Computed values

isolated Hf adatom on an unsupported 1T-SnS2 monolayer
functional: HSE06
remark: such values missed their lab check
trap level Et − Ev (+/2+): 1.34 eV
trap depth Ec − Et (+/2+): 1.18 eV
(+2/+1) charge transition level relative to the vacuum level: -6.10 eV

diamond cubic silicon in Fd-3m, No. 227, substitutional Cd, in its lowest form at each charge
functional: DD-r2SCAN
trap level Et − Ev (2-/-): 0.81 eV
∂(ε(-1/-2) − E_VBM)/∂P: -2 meV/GPa
pressure coefficient of the energy separation from the (-1/-2) level up to the CBM: -15 meV/GPa
expt.: Si (Fd-3m): defect level above the valence band 0.55 eV (for Cd, double acceptor, singly charged level)

monoclinic HfO2 in P21/c, Pd on Hf's site, net spin 1 μB at charge -3 and 0 μB at charge -4
functional: r2SCAN
remark: it has rearranged away from the named sites; this method missed its lab check
trap level Et − Ev (4-/3-): 3.90 eV
trap depth Ec − Et (4-/3-): 0.69 eV

4H-silicon carbide, defect pair of a missing Si atom and a missing Si atom, on the hexagonal site of Si and the quasi-cubic site of Si, net spin 6 μB at charge -2 and 5 μB at charge -3, in a metastable form at charge -2 and -3
functional: HSE06
remark: the same atoms are lower as another defect; the pair isn't bound at some charges
trap level Et − Ev (3-/2-): 2.67 eV
trap depth Ec − Et (3-/2-): 0.47 eV

HfZrO4 in P21, C on Hf's site, an ordered alloy
functional: DD-RSH-CAM
trap level Et − Ev (2-/0): 5.06 eV
trap depth Ec − Et (2-/0): 1.68 eV

zincblende boron phosphide in F-43m, No. 216, Sn-on-P substitution
functional: r2SCAN with HSE06 band edges
remark: this method missed its lab check
trap level Et − Ev (-/0): 0.69 eV
trap depth Ec − Et (-/0): 1.27 eV

β-gallia in C2/m, No. 12, N at an interstitial site, net spin 1 μB at charge +2 and 2 μB at charge +1, in a metastable form at charge +2
functional: r2SCAN
remark: this method missed its lab check
trap level Et − Ev (+/2+): 0.63 eV
trap depth Ec − Et (+/2+): 2.40 eV

wurtzite gallium(III) nitride, Ga antisite on the N site, net spin 1 μB at charge +3 and 2 μB at charge +2, in a metastable form at charge +2
functional: HISS
remark: one charge is never the lowest (negative U); this method missed its lab check
trap level Et − Ev (2+/3+): 1.37 eV
trap depth Ec − Et (2+/3+): 2.68 eV

cubic carbon (C) in Fd-3m, No. 227, C self-interstitial, in its lowest form at each charge
functional: HSE06
remark: the spin is unsure
trap level Et − Ev (-/0): 4.20 eV
∂(ε(0/-1) − E_VBM)/∂P: 1 meV/GPa
pressure coefficient of the energy separation from the (0/-1) level up to the CBM: 4 meV/GPa

copper ad-atom on a single freestanding sheet of 2H-phase MoS2
functional: r2SCAN+rVV10+SOC
remark: depends on the cell's size; such values missed their lab check
trap level Et − Ev (-/0): 2.15 eV
trap depth Ec − Et (-/0): -0.42 eV
(0/-1) charge transition level relative to the vacuum level: -3.97 eV

nitrogen substituting for oxygen in amorphous indium gallium zinc oxide (In:Ga:Zn = 2:3:1), at an O site originally bonded to Ga at 1.83 Å, Ga at 1.87 Å, In at 2.16 Å
functional: r2SCAN
remark: a learned potential made the glass; not checked against measurements, and a related check on crystals missed; one site in one model
trap level Et − Ev (-/+): 0.41 eV

c-boron nitride, Co at an interstitial site
functional: HSE06
remark: a lower state may be missing; less sure for a partly filled d or f shell; the host's gap may be too narrow; this method missed its lab check
trap level Et − Ev (+/2+): 1.03 eV
trap depth Ec − Et (+/2+): 4.76 eV
trap level Et − Ev (0/+): 3.65 eV
trap depth Ec − Et (0/+): 2.14 eV
trap level Et − Ev (-/0): 4.15 eV
trap depth Ec − Et (-/0): 1.64 eV

alpha-silicon nitride in P31c, No. 159, Se-on-N substitution, on the 6c site with 3 Si neighbours at a mean 1.73 Å
functional: G0W0@r2SCAN + r2SCAN relaxation energies
remark: the host's gap may be too narrow; not converged with the cell's size; not checked against measurements
trap level Et − Ev (-/+): 4.51 eV

monoclinic IGZO (InGaZnO4) in P2/m, No. 10, N at an interstitial site, with its cations ordered, net spin 0 μB at charge +3 and 1 μB at charge +2
functional: r2SCAN
remark: an unsure charge correction; this method missed its lab check
trap level Et − Ev (2+/3+): 0.02 eV
trap depth Ec − Et (2+/3+): 1.78 eV

interstitial Na in a-C:H (36 at.% H), mean over cells' lowest sites
functional: r2SCAN+rVV10 on r2SCAN geometries
remark: not checked against measurements; the glass is a bond-switching model; charge or spin leaves the guest in some cells
trap level Et − Ev (0/+): 1.54 eV

monoclinic zirconium oxide, Re-on-Zr substitution, net spin 0 μB at charge -3 and 1 μB at charge -4, in a metastable form at charge -3
functional: HSE06
remark: one charge is never the lowest (negative U)
trap level Et − Ev (4-/3-): 4.16 eV
trap depth Ec − Et (4-/3-): 1.13 eV